formula  space group  method  result
Au2HfIn  P4/mmm, tetragonal  r²SCAN  In quadrupolar coupling constant C_Q (absolute value) 66.2 MHz; highest-frequency In NQR line 11.0 MHz
CoGa2Br6Cl2  C2/m, monoclinic  r2SCAN+U+rVV10  Ga quadrupolar coupling constant C_Q (absolute value) 18.2 MHz; highest-frequency Ga NQR line 9.21 MHz; main component V_zz of the EFG tensor at Cl 16.8 ×10²¹ V/m²; chlorine electric field gradient (EFG) asymmetry parameter 0.36; Cl quadrupolar coupling constant C_Q (absolute value) 33.3 MHz; highest-frequency Cl NQR line 17.0 MHz
SrMgIn2Ga2  P-3m1, trigonal  r²SCAN  Mg quadrupolar coupling constant C_Q (absolute value) 0.386 MHz; highest-frequency Mg NQR line 0.116 MHz; main component V_zz of the EFG tensor at In 6.62 ×10²¹ V/m²; indium electric field gradient (EFG) asymmetry parameter 0.00; In quadrupolar coupling constant C_Q (absolute value) 124 MHz; highest-frequency In NQR line 20.6 MHz
NaCuZrTeSe2  Cmcm, orthorhombic  r²SCAN  Cu quadrupolar coupling constant C_Q (absolute value) 4.07 MHz; highest-frequency Cu NQR line 2.33 MHz; main component V_zz of the EFG tensor at Zr 4.17 ×10²¹ V/m²; zirconium electric field gradient (EFG) asymmetry parameter 0.08; Zr quadrupolar coupling constant C_Q (absolute value) 17.7 MHz; highest-frequency Zr NQR line 5.32 MHz
Sr6CrRu2O12  C2/m  r2SCAN+U  Ru quadrupolar coupling constant C_Q (absolute value) 24.6 MHz; highest-frequency Ru NQR line 7.37 MHz
RbLiGe2Cl6  C2/c, monoclinic  r2SCAN+rVV10  Li quadrupolar coupling constant C_Q (absolute value) 0.045 MHz; highest-frequency Li NQR line 0.025 MHz; main component V_zz of the EFG tensor at Ge -10.4 ×10²¹ V/m²; germanium electric field gradient (EFG) asymmetry parameter 0.18; Ge quadrupolar coupling constant C_Q (absolute value) 49.1 MHz; highest-frequency Ge NQR line 8.15 MHz
Sr2Cu3ZnAs4  P-4m2  r²SCAN  Zn quadrupolar coupling constant C_Q (absolute value) 1.17 MHz; highest-frequency Zn NQR line 0.352 MHz
GaSnAsO6  P-31c, trigonal  r²SCAN  O quadrupolar coupling constant C_Q (absolute value) 7.75 MHz; highest-frequency O NQR line 2.12 MHz
ScHfZn2  P4/mmm, tetragonal  r²SCAN  Hf quadrupolar coupling constant C_Q (absolute value) 787 MHz; highest-frequency Hf NQR line 169 MHz; main component V_zz of the EFG tensor at Zn 1.78 ×10²¹ V/m²; zinc electric field gradient (EFG) asymmetry parameter 0.70; Zn quadrupolar coupling constant C_Q (absolute value) 5.25 MHz; highest-frequency Zn NQR line 1.46 MHz
NbCoRu2  P4/mmm  r²SCAN  Co quadrupolar coupling constant C_Q (absolute value) 33.1 MHz; highest-frequency Co NQR line 7.06 MHz; main component V_zz of the EFG tensor at Ru 2.51 ×10²¹ V/m²; ruthenium electric field gradient (EFG) asymmetry parameter 0.47; Ru quadrupolar coupling constant C_Q (absolute value) 27.9 MHz; highest-frequency Ru NQR line 8.05 MHz
ThGeSe  I4/mmm, tetragonal  r²SCAN  Ge quadrupolar coupling constant C_Q (absolute value) 98.9 MHz; highest-frequency Ge NQR line 16.0 MHz; main component V_zz of the EFG tensor at Se -4.15 ×10²¹ V/m²; selenium electric field gradient (EFG) asymmetry parameter 0.00
zavaritskite (BiOF)  P4/nmm, tetragonal  r²SCAN  O quadrupolar coupling constant C_Q (absolute value) 1.03 MHz; highest-frequency O NQR line 0.308 MHz; main component V_zz of the EFG tensor at F -3.06 ×10²¹ V/m²; fluorine electric field gradient (EFG) asymmetry parameter 0.00
RbGeSbTe3  P21/m, monoclinic  r2SCAN+rVV10  Ge quadrupolar coupling constant C_Q (absolute value) 32.4 MHz; highest-frequency Ge NQR line 5.38 MHz; main component V_zz of the EFG tensor at Sb 2.38 ×10²¹ V/m²; antimony electric field gradient (EFG) asymmetry parameter 0.81; Sb quadrupolar coupling constant C_Q (absolute value) 31.3 MHz; highest-frequency Sb NQR line 8.53 MHz
LaTbNBr3  C2/m, monoclinic  r2SCAN+rVV10  N quadrupolar coupling constant C_Q (absolute value) 0.772 MHz; highest-frequency N NQR line 0.608 MHz
ZrMnCuSi2  I-4m2, tetragonal  r²SCAN  Mn quadrupolar coupling constant C_Q (absolute value) 33.0 MHz; highest-frequency Mn NQR line 9.50 MHz; main component V_zz of the EFG tensor at Cu 0.66 ×10²¹ V/m²; copper electric field gradient (EFG) asymmetry parameter 0.75; Cu quadrupolar coupling constant C_Q (absolute value) 3.52 MHz; highest-frequency Cu NQR line 1.92 MHz
CaCuAlGe2  I-4m2, tetragonal  r²SCAN  Cu quadrupolar coupling constant C_Q (absolute value) 7.21 MHz; highest-frequency Cu NQR line 3.61 MHz; main component V_zz of the EFG tensor at Al -0.74 ×10²¹ V/m²; aluminum electric field gradient (EFG) asymmetry parameter 0.00; Al quadrupolar coupling constant C_Q (absolute value) 2.62 MHz; highest-frequency Al NQR line 0.787 MHz